Simulation summary

compound	symmetry	system	functional	remark	result	experiment
BeO	F-43m	-3% biaxial strain in the (001) plane	r²SCAN	-	lowest optical-branch frequency at the BZ center (negative for an imaginary mode) 737.4 cm⁻¹; average lattice thermal conductivity at room temperature 499.3 W m⁻¹ K⁻¹; phonon thermal conductivity perpendicular to the c-axis at room temperature 505.2 W m⁻¹ K⁻¹; c-axis κ_lat at room temperature 487.5 W m⁻¹ K⁻¹; average lattice thermal conductivity of the isotopically pure crystal at room temperature 513.2 W m⁻¹ K⁻¹	unstrained BeO (P63mc): thermal conductivity = 240 W/(m K) (99.5% pure ceramic), thermal conductivity = 270 W/(m K) (ceramic, 323 K, 99.5% BeO); unstrained BeO (bromellite, P63mc): thermal conductivity = 370 W/(m K) (in the basal plane)
intermetallic Sc₂IrPd	#65	-	PET-OMat-S (machine-learned potential)	-	cell volume per atom 18 Å³/atom	-
CaGa₂S₂Se₂	#66	in the SrGa₂S₂Se₂ lattice	HSE12	-	calculated band gap Eg 3.6 eV	-
Mo2TaW2N5	P3m1	-	MACE-MPA-0 (machine-learned potential)	without LO-TO splitting	maximum zone-center phonon frequency (no LO-TO splitting) 556 cm⁻¹	-